Simulation summary

crystal & symmetry & system & functional & remark & formation enthalpy [eV atom⁻¹] \\
\hline
monoclinic TiMoSe$_{4}$ & No. 8 & 2D slab, 1-layer & r²SCAN+D3(BJ)-ATM & - & -0.82 \\
trigonal SrCaZn$_{2}$Sn$_{2}$ & No. 156 & - & PBEsol & - & -0.54 \\
trigonal Fr$_{4}$K$_{2}$I$_{3}$Cl$_{3}$ & No. 164 & - & TPSS & doubtful: it includes the strain energy of another functional's geometry & -1.76 \\
tetragonal Cs$_{2}$AlH$_{5}$ & No. 123 & - & HSE06 & - & -0.26 \\